Computed values

When ScBiSbInO₆ (R3) is calculated with MACE-MPA-0 (machine-learned potential), the K0 is 56 GPa.
When RhCd (P2₁3) (in the unit cell of RhSn) is calculated with GGA-PBEsol, the mean density of states in a window of roughly ±0.2 eV centred on EF is 1.002 states/eV per atom.
When Cs₂TaNbO₆ (Imm2) is calculated with AM05, the electron effective mass m* is 1.01 m₀.
We ran BEEF-vdW on PtN₂O₂ (R3̄m) and found that its elastic stiffness constant C33 is 21.40 GPa, its elastic stiffness constant C44 is 3.47 GPa and its ν (Hill average) is 0.254.
When BaSrNi₂O₆ (Fm3̄m) is calculated with r²SCAN, the ρ_calc is 6.337 g/cm³, the average nearest-neighbor distance is 2.089 Å, the length of lattice vector a is 7.716 Å, the mean Sr–neighbor distance (12 nearest neighbors) is 2.728 Å and the mean Ba–neighbor distance (12 nearest neighbors) is 2.728 Å.
When 1T-HfSe2 (P-3m1) (+0.75% biaxial strain in the (0001) plane) is calculated with DFT-LDA, the energy relative to the unstrained structure is 0.784 meV per atom and the half-trace of the in-plane stress tensor (compression negative) is 1.072 GPa.
We ran DFT-LDA on ordered SrSe₀.₅Te₀.₅ (P4/mmm) and found that its atomic volume is 32.1 Å³/atom.
We ran HSEsol on Y₂Mn₂Ga (Cmmm) and found that its wavenumber of the lowest-lying optical phonon at the Brillouin zone centre (negative if imaginary) is -109.4 cm⁻¹.
When D022 TaPd₃ (I4/mmm) (under biaxial strain of -1.5% in the (001) plane) is calculated with WC, the mean density of states in a window of roughly ±0.2 eV centred on EF is 0.352 states/eV per atom, the average band velocity magnitude at EF is 5.337 10⁵ m/s, the energy relative to the unstrained structure is 7.888 meV per atom and the half-trace of the in-plane stress tensor (compression negative) is -5.672 GPa.
When TaAgAl (I4mm) (in the unit cell of TaPtAl) is calculated with HSE03, the calculated band gap Eg is 0.00 eV.
We ran HSE on CaRuPb₂O₆ (R3̄) and found that its wavenumber of the lowest-lying optical phonon at the Brillouin zone centre (negative if imaginary) is -332.7 cm⁻¹.
When WVS₃Se (P3m1) is calculated with MS2, the total magnetic moment per atom is 0.15 μB/atom.
When BaPdO₃ (R3̄) (in the unit cell of CaPdO₃) is calculated with DD-r²SCANH, the calculated band gap Eg is 1.82 eV.
When SnHf₃CGe₃ (P3m1) (in the unit cell of SnPb₃CGe₃) is calculated with GGA-PBEsol, the mean density of states in a window of roughly ±0.2 eV centred on EF is 0.286 states/eV per atom.
When GaPOS₃ (P1) is calculated with HSE, the formation energy from the elements is -0.89 eV/atom.
We ran DD-RSH-CAM on NiSiO₃ (nickel metasilicate) (R3̄) (-0.75% uniaxial strain parallel to [0001]) and found that its total magnetic moment per atom is 0.40 μB/atom.